## Ag40Au15Mo [P1]
r2SCAN results
mean atomic volume: 17 Å^3/atom

## Ag4Br5Cu [R3m]
r2SCAN+rVV10 results
mean atomic volume: 28 Å^3/atom

## CdHg2Se2Te [Imm2]
r2SCAN+rVV10 results
mean atomic volume: 31 Å^3/atom

## ordered V3Sn0.5Si0.5 [Pm-3]
r2SCAN results
mean atomic volume: 14 Å^3/atom

## Lu2O7Pb2 [Fd-3m]
HSE06 results
mean atomic volume: 13 Å^3/atom

## HfTa4C5 [I4/m]
r2SCAN results
mean atomic volume: 11 Å^3/atom

## antiperovskite CInSc3 [Pm-3m]
r2SCAN+rVV10 results
mean atomic volume: 19 Å^3/atom

## MnZn8 [I4/mmm]
r2SCAN results
mean atomic volume: 14 Å^3/atom

## FeIn3Rh6 [P2_1/m]
r2SCAN results
mean atomic volume: 15 Å^3/atom

## CdCsLiTe2 [I-4m2]
HSE06 results
mean atomic volume: 35 Å^3/atom

## Hf2N3Zr2 [C2/m]
PBEsol results
mean atomic volume: 13 Å^3/atom

## CuZn35O36 [P3m1]
r2SCAN results
mean atomic volume: 12 Å^3/atom